crystal  symmetry  case  experiment  theory  remark  electron band mass [m₀]
tetragonal tin silicide SnSi9  I-4, No. 82  on the lattice of GeSi9  -  GFN1-xTB (tight binding)  doubtful  0.40
tetragonal strontium zirconium hafnium oxide Sr2ZrHfO6  P4mm, No. 99  -  -  r2SCAN+rVV10  -  0.58
trigonal tin platinum sulfide SnPtS4  P-3m1, No. 164  -  -  rev-vdW-DF2  -  0.41
trigonal gallium aluminum nitride GaAlN2  P3m1, No. 156  +1% biaxial strain in the (0001) plane  -  DFT (PBE)  -  0.26
YTaO4  P21  -  -  WC  -  1.40
trigonal ZnCd2SeTe2  P3m1, No. 156  +1.5% biaxial strain in the (0001) plane, other dimensions held  -  DFT (PBEsol)  -  0.05
orthorhombic disodium peroxide (NaO)  Immm, No. 71  -3.6% biaxial strain in the (010) plane, other dimensions held  -  r2SCAN+D3(BJ)  -  0.74
orthorhombic tungsten molybdenum oxide WMoO6  Amm2, No. 38  -  -  RPBE  -  0.48
tetragonal lutetium hafnium tantalum oxide LuHf2TaO8  I-4, No. 82  -  -  DFT (PBEsol)  -  1.85
Ce3ZrO8  C2/m  -  -  r2SCAN meta-GGA  doubtful  6.20
Cu2ScAlO4  C2/m  +1% uniaxial strain along [010]  -  DFT (PBEsol)  -  0.64
rhombohedral Ga5PAs4  R3m, No. 160  +1% biaxial strain in the (0001) plane  -  DFT (PBEsol)  -  0.04
monoclinic MoW2S5Se  Cm, No. 8  +2% uniaxial strain along [010]  -  DFT (PBE)  doubtful  0.63
trigonal lanthanum bismuth scandium oxide LaBiSc2O6  P-3m1, No. 164  on the lattice of LaYSc2O6  -  r2SCAN meta-GGA  -  0.53
monoclinic SnSiO4  P2, No. 3  +1.5% uniaxial strain along [010], other dimensions held  -  DFT (PBEsol)  -  0.49
CdMg2ZnS3Se  Cm  +2.4% biaxial strain in the (001) plane, other dimensions held  -  DFT (PBEsol)  -  0.18
monoclinic Hf3S4Se2  Cm, No. 8  +1% biaxial strain in the (010) plane  -  PBE+D3(BJ)  doubtful  0.51
alpha-PbO2-type germanium oxide  Pbcn, No. 60  -  -  DFT (PBE)  -  0.19
tetragonal copper gallium iodide CuGaI4  I-4, No. 82  +0.75% biaxial strain in the (001) plane  -  DFT-LDA  doubtful  0.82
tetragonal strontium hafnium titanium oxide Sr2HfTiO6  P4/mmm, No. 123  -1.5% biaxial strain in the (100) plane  -  r2SCAN meta-GGA  -  0.66
YSc2GaN4  C2/m  -  -  DFT (PBEsol)  -  0.30
monoclinic LiGeTaO5  C2/c, No. 15  +2.4% uniaxial strain along [010]  -  DFT (PBEsol)  doubtful  1.04
21R-carborundum  -  +1.6% biaxial strain in the (0001) plane  unstrained SiC (alpha, wurtzite, P63mc): electron mass = 0.6 m_e (300 K)  DFT (PBEsol)  -  0.42
PtZrS2Se2  -  two-dimensional (2D) nanosheet  -  DFT (PBEsol)  -  0.42
tetragonal strontium magnesium tungstate (Sr2MgWO6)  I4/m, No. 87  +1.6% uniaxial strain along [001]  -  DFT (PBE)  -  1.31
trigonal rubidium gold selenide RbAu3Se2  P-3m1, No. 164  +1.2% biaxial strain in the (0001) plane  -  DFT (PBEsol)  -  0.29
rhombohedral PbSn4STe4  R3m, No. 160  -  -  DFT (PBE)  doubtful: the gap is so narrow that the bands may be inverted  0.16
monoclinic aluminum trichloride (AlCl3)  C2/m, No. 12  at 1 GPa  -  PBE+D3(BJ)  -  0.95
orthorhombic aluminum lead niobium oxide AlPb2NbO6  Pmm2, No. 25  -  -  mBJ  doubtful  1.28
InGaN2  P3m1  +1.2% shear strain between [0001] and [1-100]  -  DFT-LDA  -  0.07
monoclinic Al6GaSbAs6  Cm, No. 8  -  -  r2SCAN meta-GGA  doubtful  0.32
trigonal CaH12O6Br2  P321, No. 150  +1% uniaxial strain along [0001]  -  DFT (PBEsol)  -  0.40